{"formula": "Sr2Ta2O7", "sg": "Cmcm", "xc": "DFT-r2SCAN", "remark": "has imaginary modes", "minimum phonon frequency (negative if imaginary) [cm⁻¹]": -71, "maximum phonon wavenumber [cm⁻¹]": 917, "frequency of the highest longitudinal optical (LO) mode at the Γ point [cm⁻¹]": 880}
{"formula": "NbVO4", "sg": "I41md", "xc": "r²SCAN+U", "remark": "has imaginary modes", "minimum phonon frequency (negative if imaginary) [cm⁻¹]": -59, "maximum phonon wavenumber [cm⁻¹]": 820}